amorphous ternary oxide containing indium and gallium in a mole ratio of 1 to 1, In atom (bonded to 5 O; to 6 O without the defect; 2.38 Å from the defect) at an O vacancy holding one H (charge -1; as H on metal; the missing O was bonded to 2 In and 1 Ga; nearest metals Ga at 1.7 Å, In at 2.3 Å, In at 2.4 Å, Ga at 3.1 Å and In at 3.2 Å) / r2SCAN meta-GGA (remark: such values missed their lab check, which had only other elements; a learned potential made the glass; metals trap two of the electrons, and in HSE06 such forms are almost never as stable as charge +1; the sign means little, as η is near 1) / C_Q(¹¹⁵In) -262 MHz / EFG asymmetry parameter η 0.90
otherwise clean Si(001)-2×1 with one P atom substituted at the nearest equivalent top-layer site that is not bonded to the site, reaction SiH2Cl* → SiHCl* + H* (decomposition of an adsorbed fragment; the group's H moves to a surface Si atom that is three or more bonds from its site, and its Si atom bonds to a surface Si atom that is two bonds from its site) at the two atoms of one dimer (Si-SiH2Cl and Si-Cl), 2.36 nm² surface cell / r2SCAN+rVV10 (remark: not checked against measurements; a bare dimer is flat rather than buckled in some state) / ΔE_rxn -0.72 eV / ΔEr (product at best site found) -0.96 eV
periodic stack of TiO2 and SnO2 (100) layers sharing one rutile lattice, 2 and 2 cation planes in turn, stress-free, space group Pc, the ideal rutile cell's axes, single domain at 0 K and fixed strain / r2SCAN+rVV10 with PBEsol's Born charges and ε∞ (remark: this method missed its lab check; the cell is polar, so this may be a frozen ferroelectric's response; undoped rutile TiO2 comes out much too soft) / out-of-plane dielectric constant between fields of ±1 MV/cm 20.7 / dielectric polarisation induced along the layer normal by a 1 MV cm⁻¹ field 1.75 μC/cm² / stored energy density U at 1 MV/cm along the stacking direction 0.87 J/cm³
β-Si3N4 (space group #176), Sb substitutional on Si, overall spin moment 0 μB when the defect charge is +1, 1 μB when it is 0 / DD-r2SCAN (remark: one charge is never the lowest (negative U); such barriers missed their lab check, and real ones can be far lower) / height of the crossing point above the initial-state minimum in the configuration coordinate diagram, hole capture at q = 0 1.77 eV / Marcus activation energy for hole capture by the defect in charge state 0 1.31 eV
CCCCC adsorbed on the Si-terminated Mo3Si(110) surface / rev-vdW-DF2 / shortest C–Si bond length between adsorbate and surface 1.77 Å / shortest C–Mo bond length between adsorbate and surface 2.16 Å / maximum C-C bond length within the adsorbate 1.46 Å
an O vacancy in amorphous Ga-Zn oxide (Ga:Zn = 2:1), 168-atom sample no. 7 / r2SCAN + transition-state theory (remark: a learned potential made the glass; not checked against measurements; corrected for the glass's own relaxation) / log D (base 10, D in cm²/s) for the +2 charge state at 100 °C -23.0 / log D (base 10, D in cm²/s) for the +2 charge state at 200 °C -18.4 / log D (base 10, D in cm²/s) for the +2 charge state at 300 °C -15.5 / log D (base 10, D in cm²/s) for the +2 charge state at 400 °C -13.4
overlayer of I atoms on hexagonal MoSi2(10-11) (Si termination), surface cell area 1.07 nm² / RPBE//rev-vdW-DF2 (remark: not checked against measurements; the surface itself rearranges) / integral formation energy per adsorbate at 0.9 nm⁻², referred to gaseous I2 -1.04 eV / integral formation energy per adsorbate at 1.9 nm⁻², referred to gaseous I2 -0.94 eV / integral formation energy per adsorbate at 2.8 nm⁻², referred to gaseous I2 -0.91 eV / integral formation energy per adsorbate at 3.7 nm⁻², referred to gaseous I2 -0.88 eV / integral formation energy per adsorbate at 4.7 nm⁻², referred to gaseous I2 -0.84 eV / integral formation energy per adsorbate at 6.6 nm⁻², referred to gaseous I2 -0.70 eV
amorphous TiO2 with 4.1 OH per nm², bis(ethylcyclopentadienyl)ruthenium adsorbed on a full inhibitor layer of (dimethylamino)trimethylsilane (bound by SiMe3(NMe2) + H* → SiC3H9* + C2H7N; 3.4 per nm²), less one molecule per cell,, 1.46 nm² cell, gas at 10 Pa / transition-state theory on r2SCAN+rVV10 (remark: not checked against measurements; one patch of a glass that a learned potential made; with estimated vibrations) / log10 of the equilibrium site occupancy (fraction of sites) by the intact molecule at 250 °C, neglecting reactions -6.0
orthorhombic Ni2Si (space group #62), Si antisite on the Ni site, Ni site, Wyckoff 4c, nearest neighbor Si, dNN = 2.32 Å / r2SCAN + dilute-defect thermodynamics (remark: not checked against measurements) / effective energy of formation of the defect at low temperature, stoichiometric crystal 2.46 eV
the gas-phase dissociative electron attachment e⁻ + SbH2(NMe2) → SbH2⁻ + NMe2 / PBE0-D3(BJ)//ωB97X-D3(BJ) (remark: not checked against measurements) / thermodynamic threshold energy at 0 K 0.63 eV
α-Zr (space group #194) / RPBE / change in equilibrium volume relative to rev-vdW-DF2 4.6 %
an O vacancy in amorphous In-Ga-Zn oxide (In:Ga:Zn = 5:1:3), 168-atom sample no. 5 / r2SCAN + transition-state theory (remark: a learned potential made the glass; not checked against measurements) / log D (base 10, D in cm²/s) for the +2 charge state at 100 °C -20.2 / log D (base 10, D in cm²/s) for the +2 charge state at 200 °C -16.2 / log D (base 10, D in cm²/s) for the +2 charge state at 300 °C -13.6 / log D (base 10, D in cm²/s) for the +2 charge state at 400 °C -11.8
gas-phase reaction La(NEt2)3 → La(NEt2)2 + NEt2 / PBE0-D3(BJ) / length of the La-N bond to the dissociating ligand before dissociation 2.306 Å / total bond order to the leaving ligand (Wiberg-Mayer analysis) 0.90 / k_rel (relaxed force constant) of the bond undergoing dissociation 162 N/m / net charge on the dissociating ligand in the undissociated reactant from Bader analysis -0.68 e / De (frozen fragment geometries) 349 kJ/mol
pristine p(2×2)-reconstructed Si(100) with buckled dimers, C atom (in C3H9Si; bonded to 3 H and Si; one of 3 alike) of reacted SiMe3(NHSiMe3) (split into C3H9Si (on Si) and C3H10NSi (on Si)), adsorbed at a surface density of 0.85 × 10¹⁴ per cm² / PBEsol ΔSCF on r2SCAN+rVV10 geometries (remark: not checked against measurements; other products may be lower) / core-level C 1s binding-energy shift (relative to C bonded to 3 H and Si in gaseous SiMe3(NHSiMe3)) -0.53 eV
a-InGaZnO4 (low density, 5.24 g/cc), O atom (bonded to 3 In and 1 Ga; 2.88 Å from the defect) at interstitial H (charge -1; as a hydroxyl; nearest metals Ga at 2.5 Å, In at 2.6 Å, In at 2.9 Å, Ga at 2.9 Å and In at 3.0 Å) / LAK on r2SCAN geometries (remark: such values missed their lab check; a learned potential made the glass; metals trap two of the electrons, and in HSE06 such forms are almost never as stable as charge +1; includes a lasting rearrangement of the glass; the sign means little, as η is near 1) / ¹⁷O C_Q -2.19 MHz
AlCl3/α-Al2O3(1-102) (clean surface), adsorbed without dissociation, 0.82/nm² / ωB97M-V//r2SCAN+rVV10 (remark: not checked against measurements; counts from the monomer, though the vapour can be largely dimers) / ΔE_ads (negative means binding) -3.72 eV